Simulation summary

Formula & Case & Theory & Remark & Minimum bond distance r$_{min}$(O–Zr) [Å] & Longest O–Zr bond [Å] & Distance from surface O to the bonded Si atom of the adsorbate [Å] \\
\hline
hydroxylated monoclinic ZrO$_{2}$($\bar{1}$11) surface (4.5 bridging OH/nm²) & surface O atom (bonded to 3 Zr, and to Si of the adsorbate; 0.8 Å below the adsorbate-free surface's top heavy atom) beside intact adsorbed SiH3(NiPr2), adsorbed at a surface density of 0.75 × 10¹⁴ per cm² & r2SCAN+rVV10 & a bond of the surface opens & 2.21 & 2.37 & 1.81 \\